Computed values

When a neutral V_Si center in BaCu2Si (space group R-3m) (vs. pure elements, 32 atoms/cell) is calculated with DFT (PBEsol), the formation enthalpy is 2.6 eV.
When a neutral V_Ni center (13-fold site) in Ni5As2 (space group C2/c) (28-atom cell, Ni-rich growth conditions) is calculated with AM05 (remark: doubtful: it includes the strain energy of another functional's geometry), the formation enthalpy is 0.6 eV.
We ran r2SCAN meta-GGA on a neutral V_Sn center in Sr2InSn (space group Fm-3m) (vs. pure elements, 32 atoms/cell) (remark: doubtful) and found that its formation enthalpy is 1.5 eV.
When a neutral V_La center (site 2 of 3) in SrMg6La5 (space group C2/m) (vs. pure elements, 24 atoms/cell) is calculated with DFT (PBEsol), the formation enthalpy is 1.7 eV.
When a neutral V_Ni center in Ba4Ni (space group Fdd2) (30-atom cell, Ni-rich growth conditions) is calculated with PET-OMat-S (machine-learned potential), the formation enthalpy is 0.0 eV.
When a neutral V_Cu center in CaCu4Si3 (space group P4/mmm) (vs. pure elements, 32 atoms/cell) is calculated with DFT-LDA (remark: doubtful: it includes the strain energy of another functional's geometry), the formation enthalpy is 1.4 eV.
We ran optPBE-vdW on a neutral O_i center in A15 Ta3Pt (32-atom cell, Ta-rich growth conditions) (remark: doubtful: it includes the strain energy of another functional's geometry) and found that its formation enthalpy is -2.2 eV.
When a neutral Al vacancy (next to 6 Al, 2 Ga and 4 Zn) in Zn2Ga2Al3 (space group P-1) (28-atom cell, from the pure elements) is calculated with HSE06 hybrid DFT (remark: doubtful: it includes the strain energy of another functional's geometry), the formation enthalpy is 0.2 eV.
When a neutral Li_i center in Cu4TiTe4 (space group I-42m) (vs. pure elements, 36 atoms/cell) is calculated with DFT (PBEsol), the formation enthalpy is -0.4 eV.
When a neutral V_Ge center in ZrTiGe2Te2 (space group P4mm) (vs. pure elements, 24 atoms/cell) is calculated with optB88-vdW (remark: doubtful: it includes the strain energy of another functional's geometry), the formation enthalpy is 1.2 eV.
We ran DFT (PBEsol) on a neutral Ru_i center in RuTlTeO6 (space group P312) (vs. pure elements, 27 atoms/cell) and found that its formation enthalpy is 1.3 eV.
When a neutral N_i center in Y8GeAs3Te3 (space group R-3m) (vs. pure elements, 30 atoms/cell) is calculated with r2SCAN meta-GGA, the formation enthalpy is -1.9 eV.